First-principles data

compound  symmetry  method  density of states within about 0.2 eV of the Fermi energy [states/eV per atom]
Cu3Ag5  P2/m  HISS  0.230